[PBEsol+SOC] Zr₃AlC₂ (space group P6₃/mmc, #194), on the lattice of Nb3AlC2: near-Fermi-level density of states (DOS, window half-width ≈ 0.4 eV) = 0.387 states/eV per atom
[DFT (PBEsol)] YScTa₂O₈ (space group P2, #3), +1.5% biaxial strain in the (010) plane: strain energy per atom = 5.250 meV atom⁻¹, direction-averaged in-plane stress σ_ip (positive for tension) = 4.782 GPa